NiRh4Bi5 (C2/c) / r²SCAN+rVV10 / formation energy from the elements -0.12 eV atom⁻¹
CuInAlTe₄ (#20) / r²SCAN+rVV10 / formation energy from the elements -0.36 eV atom⁻¹
MgRu (C2221) / DFT (r2SCAN) / formation energy from the elements -0.05 eV atom⁻¹
MnRhGe (#194) / DFT (r2SCAN) / formation energy from the elements -0.46 eV atom⁻¹
Lu2Bi3 (P4/nmm) / r²SCAN+rVV10 / formation energy from the elements -0.61 eV atom⁻¹
BaRh₂Ge₂As₄ (#14) / DFT (r2SCAN) / formation energy from the elements -0.41 eV atom⁻¹
MoGe₃P₅ (#194) / r²SCAN+rVV10 / formation energy from the elements -0.15 eV atom⁻¹
Mn₃ReN₄ (#23) / DFT (r2SCAN) / formation energy from the elements -0.43 eV atom⁻¹
Na₅LiB₆O₁₂ (#5) / DFT (r2SCAN) / formation energy from the elements -2.43 eV atom⁻¹
Sn₂(PO₄)F (#14), no spin / r²SCAN+rVV10 / formation energy from the elements -2.07 eV atom⁻¹
BaCaGeTe₄ (#82) / r²SCAN+rVV10 / formation energy from the elements -1.09 eV atom⁻¹
MnFeXeF₈ (#10) / r²SCAN+rVV10 / formation energy from the elements -2.19 eV atom⁻¹
SrCaRu2Os2As4 (C222) / DFT (r2SCAN) / formation energy from the elements -0.56 eV atom⁻¹
Mg₂GeSiO₆ (#24), no spin / r²SCAN+U+rVV10 / formation energy from the elements -2.76 eV atom⁻¹
Y5GeSe5 (C2/m) / r²SCAN+rVV10 / formation energy from the elements -2.02 eV atom⁻¹
Na₂OsF₇ (#227) / DFT (r2SCAN) / formation energy from the elements -2.44 eV atom⁻¹
Ni2CoMoO6 (R3) / r²SCAN+U / formation energy from the elements -1.48 eV atom⁻¹
ZnFeInO₄ (#14) / r²SCAN+U / formation energy from the elements -1.78 eV atom⁻¹
MnAlB₃O₇ (#12) / r²SCAN+U / formation energy from the elements -2.70 eV atom⁻¹
Ti₂PN (#129) / r²SCAN+rVV10 / formation energy from the elements -1.35 eV atom⁻¹
Fe₂VO₅ (#9) / r²SCAN+U / formation energy from the elements -1.97 eV atom⁻¹
barium indate (#97) / r²SCANh / formation energy from the elements -2.18 eV atom⁻¹
Hf₂VAu (#44) / DFT (r2SCAN) / formation energy from the elements -0.25 eV atom⁻¹
Li₂CoTa₃S₇ (#6) / r²SCAN+rVV10 / formation energy from the elements -1.25 eV atom⁻¹
La₃Au₅Si₂ (#8) / DFT (r2SCAN) / formation energy from the elements -0.85 eV atom⁻¹
Sc(AsF₆)F₂ (#62) / r²SCAN+rVV10 / formation energy from the elements -3.06 eV atom⁻¹
RbLiCl2 (Cmcm) / PBE0 / formation energy from the elements -2.03 eV atom⁻¹
MnTlAs (P4/nmm) / DFT (r2SCAN) / formation energy from the elements -0.31 eV atom⁻¹
LaTiSbS₆ (#2) / r²SCAN+rVV10 / formation energy from the elements -1.22 eV atom⁻¹
LiMnMoO4F (P-1) / DFT (r2SCAN) / formation energy from the elements -2.36 eV atom⁻¹
WCu (#129) / DFT (r2SCAN) / formation energy from the elements 0.28 eV atom⁻¹
Mg₃O₂ (#164) / DFT (r2SCAN) / formation energy from the elements -2.34 eV atom⁻¹